## LaIrIn₅ (P4/mmm, tetragonal), r2SCAN lattice parameters and atomic positions
r2SCAN with spin–orbit coupling results
ballistic conductance per unit area across the (001) plane: 0.305 ×10¹⁵ S/m²
ballistic conductance per unit area across the (100) plane: 0.408 ×10¹⁵ S/m²
ballistic conductance per unit area across the (110) plane: 0.444 ×10¹⁵ S/m²
ballistic conductance per unit area across the (101) plane: 0.395 ×10¹⁵ S/m²
ballistic conductance per unit area across the (111) plane: 0.427 ×10¹⁵ S/m²

## gas-phase dissociative electron attachment e⁻ + WO(NMe2) → W(NMe2)⁻ + O
CCSD(T)//ωB97X-D3(BJ) results
remark: not checked against measurements
thermodynamic threshold energy at 0 K: 6.87 eV

## nitrogen-on-oxygen substitutional defect in amorphous indium-gallium-zinc oxide (In:Ga:Zn molar ratio of 2:3:1), on the oxygen site formerly bound to gallium at 1.91 Å, zinc at 1.95 and 1.98 Å and indium at 2.20 Å
r2SCAN meta-GGA results
remark: a learned potential made the glass; not checked against measurements, and a related check on crystals missed; one site in one model
reaction energy ΔE for V_O (charge 0) + ½N₂ → filled site (charge -1) with EF at the conduction band minimum (negative if favourable): -0.27 eV
reaction energy ΔE for V_O (charge +2) + ½N₂ → filled site (charge -1) with EF at the conduction band minimum (negative if favourable): -0.68 eV

## Si(100) 2×1 with both atoms of every dimer bearing one F, etch step (*Si)2(*SiF)Si• + PF5(g) → (*Si)2(*SiF)SiF + PF4(g) (the dangling bond taking F from PF5), lateral cell area of 1.18 nm²
RPBE//r2SCAN+rVV10 results
remark: r2SCAN+rVV10 missed its lab check on barriers; its electronic state is in doubt; semilocal DFT tends to lower or remove radicals' barriers; the path was followed in a higher electronic state
reaction barrier with respect to the adsorbed reactant: 0.83 eV
transition-state energy vs. reactants at infinite separation: 1.09 eV
reverse barrier from the adsorbed products: -0.02 eV

## wurtzite AlN doped with O (6.25% of anion sites), charge-compensated by cation vacancies (2.08% of cation sites), stress-free conditions, Al₄₇N₄₅O₃ computational cell, concerted polarization reversal of the whole cell via the layered hexagonal geometry
DFT (PBEsol) results
Ps = ΔP/2 along the c axis: 129.5 μC/cm²

## C-substituted HfO₂ (monoclinic, P21/c) with a C cation fraction of 6.25%, stress-free, Hf₃₀C₂O₆₄ SQS supercell, one configuration
r2SCAN+rVV10 results
remark: not checked against measurements
⟨ε∞⟩: 4.42

## Ge(110) covered with hydrogen except at the reacting site, band of the antisymmetric Si-H stretch of SiH3 bonded to Ge (one mode per cell) at the reacting site before the step SiH3* → SiH* + H2(g) (at two bonded surface atoms (Ge-SiH3 and Ge-H)), lateral cell size 1.4 nm²
r2SCAN+rVV10 results
harm. freq.: 2208 1/cm
Morse estimate of the anharmonic vibrational wave number: 2130 1/cm
harmonic freq. (deuterated, H → D): 1595 1/cm

## *CH₃C(C)CC(CH₃)CHO + *O → *CH₃C(C)CC(CH₃)CO + *OH on Ru(101̄1)
rev-vdW-DF2 results
remark: a lower path, on which other bonds change too, may exist
C–H distance in the transition state, breaking bond: 1.59 Å
H-O bond length in the transition state (forming bond): 1.39 Å
TS imaginary mode frequency with a frozen slab (absolute value): 1562 1/cm
Bader charge on the adsorbate in the transition state (net): -2.09 e
ΔZPE‡ (forward): -0.13 eV

## the gas-phase dissociation SiMe2(nPr) → SiMe(nPr) + CH3
CCSD(T)//ωB97X-D3(BJ) results
remark: not checked against measurements
BDE at 0 K: 2.63 eV

## gaseous H2NO, name: aminoxyl radical
ωB97M-V//ωB97X-D3(BJ) results
contribution of oxygen 2p atomic orbitals to the molecular orbital that loses an electron on vertical ionization: 53 %
contribution of nitrogen 2p atomic orbitals to the molecular orbital that loses an electron on vertical ionization: 46 %
hole-orbital RMS radius (vertical ionisation): 1.1 Å

## Al(acac)I adsorbed on Al/Ir-terminated IrAl(110), acac: acetylacetonate
rev-vdW-DF2 results
remark: this method missed its lab check
formation energy w.r.t. Al(s) + CH₄(g) + H₂O(g) + HI(g) + H₂(g): 0.07 eV

## an extra Y atom in amorphous SiO2, charge +1, mean over cells
r2SCAN meta-GGA results
remark: this method missed its lab check; a learned potential made the glass; a lower path may be missing
Em (10 Å, from lowest-energy site): 3.42 eV

## oxygen vacancy (V_O) in amorphous gallium zinc oxide with Ga:Zn = 1:2
HSE06 hybrid DFT results
remark: a learned potential made the glass; not checked against measurements; the RPA puts such levels lower in energy
spread (σ) between samples of the ε(+2/0) level, each charge at its own most stable site: 0.17 eV

## W adatom on free-standing graphene with a divacancy having 4 edge C atoms substituted by O
HSE06+rVV10 on r2SCAN+rVV10 geometries results
remark: the same calculation in r2SCAN+rVV10 missed its lab check; a lower state that displaces an atom of the sheet isn't counted
depth of the deepest binding site below the free-atom energy (positive if bound): 3.45 eV
most favourable site energy, adatom on the perfect sheet taken as zero: -2.90 eV

## 3C-SiC (F-43m) at a substitutional In doping level of 4.5×10²⁰/cm³ (0.926% of C sites), regularly spaced neutral dopants, constrained to the pristine r2SCAN cell, no SO coupling
TASK on r2SCAN geometries results
remark: not checked against measurements
dopant scattering strength for holes 0.05 eV from the band edge at scattering vector 0.48 Å⁻¹, as rms matrix element times cell volume: 79 eV Å³

## low-density amorphous InGaZnO₄ (4.75 g/cm³), O atom (bonded to 1 Ga and 3 Zn; 3.69 Å from the defect) at interstitial H (charge -1; as a hydroxyl; nearest metals Zn at 2.4 Å, Zn at 2.4 Å, Zn at 2.5 Å, Zn at 2.5 Å and Ga at 2.6 Å)
LAK on r2SCAN geometries results
remark: such values missed their lab check; a learned potential made the glass; it may ionize in a larger cell; metals trap two of the electrons, and in HSE06 such forms are almost never as stable as charge +1
C_Q (e²qQ/h) of ¹⁷O: 1.80 MHz

## gaseous HfF4(NCMe), name: (acetonitrile)tetrafluorohafnium
binary-encounter-Bethe (BEB) theory on Hartree-Fock orbitals with an ωB97M-V threshold results
remark: not checked against measurements; its ionization threshold is unsure; Hartree-Fock's electronic state may differ from DFT's
total ionisation cross section σ_ion for 15 eV electrons: 0.192 Å²
total ionisation cross section σ_ion for 20 eV electrons: 1.72 Å²
total ionisation cross section σ_ion for 30 eV electrons: 5.69 Å²
total ionisation cross section σ_ion for 50 eV electrons: 9.85 Å²
total ionisation cross section σ_ion for 70 eV electrons: 11.6 Å²
total ionisation cross section σ_ion for 100 eV electrons: 12.3 Å²

## interstitial O in amorphous In-Ga oxide (In:Ga = 1:1), at a site where it rests at charge 0 as a peroxide ion, with O bonded to Ga at 1.93 Å, and O bonded to Ga at 1.87 Å, Ga at 1.91 Å
HSE06 hybrid DFT results
remark: a learned potential made the glass; not checked against measurements, and a related check on crystals missed; a single hole may be bound too weakly; one site in one model
effective correlation energy U: -0.34 eV

## HfO₂/SiO₂ on strained Si₀.₇₅Ge₀.₂₅(001) with the in-plane lattice constant of Si, O atom (bonded to 2 Si at 1.64 to 1.65 Å with an angle of 167°; 2.5 Å into the amorphous SiO2 from the Si0.75Ge0.25/SiO2 interface at the channel's lower face) in a stack
PBEsol ΔSCF on HSE06 geometries results
remark: atoms' shifts narrowly missed their lab check; one small model of the interface; the alloy is an ordered stand-in
ΔEB(O 1s) relative to the average inside the amorphous SiO₂ on the upper channel face: 0.19 eV
O 1s core-level shift in the initial-state approximation, relative to the average for atoms inside the amorphous SiO₂ covering the top face of the channel: 0.34 eV
core-hole screening component of the oxygen 1s XPS shift from the mean peak position inside the amorphous SiO₂ covering the channel's top face: -0.15 eV

## conversion of adsorbed NH₃ and adsorbed oxygen into adsorbed NH₂ and adsorbed OH on N/Ti-terminated TiN(100)
harmonic transition-state theory on rev-vdW-DF2 results
remark: this method missed its lab check on barriers; a lower minimum lies just before the saddle; no saddle was found on the path
base-10 logarithm of the per-site forward rate constant in s⁻¹ at 200 °C and unit coverages: 11.9
base-10 logarithm of the per-site forward rate constant in s⁻¹ at 300 °C and unit coverages: 12.2
base-10 logarithm of the per-site forward rate constant in s⁻¹ at 400 °C and unit coverages: 12.5

## reaction MoI4* + Si* → MoI3* + SiI* on Si-terminated hexagonal MoSi2(10-11)
rev-vdW-DF2 results
remark: this method puts whole depositions too far uphill; the surface itself rearranges
reaction energy for separately adsorbed reactants and products: -0.20 eV

## hydroxylated m-HfO₂(1̄11) with 2.3 terminal and 2.3 bridging OH groups per nm², band of the O-H stretch of hydrogen-bonded OH bonded to two Hf (one mode per cell) at the reacting site after the step O-H* + SiMe3Cl → O-SiMe3* + HCl, lateral cell size 1.3 nm²
r2SCAN+rVV10 results
remark: such values missed their lab check in r2SCAN+rVV10; the product may have lower forms
harm. freq.: 3456 1/cm
harmonic freq. (deuterated, H → D): 2517 1/cm

## RhH(CO)₂(ads) → RhH(CO)(ads) + CO(ads) on Rh(111)
r2SCAN+rVV10//rev-vdW-DF2 results
remark: the same calculation in rev-vdW-DF2 missed its lab check; the slab's lower magnetic state isn't used
activation energy from the adsorbed reactant: 0.31 eV

## B1 magnesium oxide, Zn_Mg, defect conc. 1E20/cm³, charge 0
r2SCAN + T-matrix and Boltzmann transport results
remark: this method missed its lab check
lattice thermal conductivity reduction at 300 K: 15 %
thermal resistivity increment ΔW (300 K): 3.3 m K/kW